Simulation summary

compound	functional	remark	insulator density [g/cm³]	insulator's optical permittivity
amorphous Ge2Y2O7 on 4H-SiC	r²SCAN	a learned potential made the glass	4.584	3.280
interface between a-GeO2 and Si3Ge	r²SCAN	a learned potential made the glass; this method failed its lab check	3.559	2.553
interface between a-Zr0.9Ti0.1O2 and Ge7Sn	r²SCAN	a learned potential made the glass; this method failed its lab check	5.157	4.598
interface between a-Ho0.5Sr0.5O1.07N0.12 and gallium nitride	r²SCAN	a learned potential made the glass	6.211	3.694
interface between a-Mg0.6Zn0.4O and gallium nitride	r²SCAN	a learned potential made the glass	3.934	3.354
interface between a-Ti0.6Hf0.4O1.45N0.36 and 4H-SiC	r²SCAN	a learned potential made the glass	6.335	5.743
amorphous Ta0.8Si0.2O2.4 on Ga2AsSb	r²SCAN	a learned potential made the glass; this method failed its lab check	5.879	3.492
amorphous Sr0.6Si0.4O1.4 on 4H-SiC	r²SCAN	a learned potential made the glass	3.688	2.688
interface between a-Tb0.9Ta0.1O1.37N0.15 and gallium nitride	r²SCAN	a learned potential made the glass	7.969	4.113
amorphous Zr0.8Si0.2O2 on InP	r²SCAN	a learned potential made the glass; this method failed its lab check	4.483	3.846
interface between a-Si0.9Ba0.1O1.9 and gallium nitride	r²SCAN	a learned potential made the glass	2.649	2.272
interface between a-Ga0.7Hf0.3O1.65 and Si3Ge	r²SCAN	a learned potential made the glass; this method failed its lab check	6.268	3.545
amorphous Si0.9Al0.1O1.95 on GaSb	r²SCAN	a learned potential made the glass; this method failed its lab check	2.259	2.162
interface between a-Zr0.7Sc0.3O1.85 and 4H-SiC	r²SCAN	a learned potential made the glass	4.909	4.444
interface between a-Ga0.6Sr0.4O1.3 and 4H-SiC	r²SCAN	a learned potential made the glass	4.605	3.148
interface between a-Lu0.8B0.2O1.5 and gallium nitride	r²SCAN	a learned potential made the glass	8.402	3.469
interface between a-Y0.8Hf0.2O1.16N0.29 and gallium nitride	r²SCAN	a learned potential made the glass	5.818	4.339
interface between a-Y0.9Be0.1O1.45 and gallium nitride	r²SCAN	a learned potential made the glass	4.859	3.717
amorphous Ga2O3 on AlGaAs2	r²SCAN	a learned potential made the glass; this method failed its lab check	4.987	3.396
interface between a-Ga2Sn2O7 and 4H-SiC	r²SCAN	a learned potential made the glass	5.742	3.838
amorphous Hf0.6Ta0.4O1.34N0.57 on Si	r²SCAN	a learned potential made the glass; this method failed its lab check	8.819	5.128
interface between a-Ga0.5Si0.5O1.07N0.46 and indium antimonide	r²SCAN	a learned potential made the glass; this method failed its lab check	3.483	3.015
interface between a-B0.6Si0.4O1.24N0.31 and 4H-SiC	r²SCAN	a learned potential made the glass	2.010	2.338
interface between a-Hf0.7Sn0.3O1.71N0.19 and 4H-SiC	r²SCAN	a learned potential made the glass	7.992	4.220